First-principles data

Formula	Symmetry	Functional	Average volume per atom [Å3/atom]
CdZnSe2	P-4m2	GGA-PBE	27